CuRu3 in P4/mmm / SevenNet-l3i5 (machine-learned potential) / enthalpy of formation 0.2 eV atom⁻¹
PbTiS3 in P4mm / SevenNet-0 (machine-learned potential) / enthalpy of formation -0.9 eV atom⁻¹
Hf2TiC2N in P-3m1 / DFT-PBEsol / enthalpy of formation -1.3 eV atom⁻¹
Al2PSb in R-3m / DFT (LDA) / enthalpy of formation -0.2 eV atom⁻¹
TiSi3Ru4 in Im-3m / PET-OMAD-S (machine-learned potential) / enthalpy of formation -0.8 eV atom⁻¹
W2IrAg in Pmm2 / DFT-r2SCAN / enthalpy of formation 0.3 eV atom⁻¹
KLi2Sb in Fm-3m / DFT-PBEsol / enthalpy of formation -0.5 eV atom⁻¹
Hf2TiC3 in P-3m1 / vdW-DF-cx / enthalpy of formation -1.0 eV atom⁻¹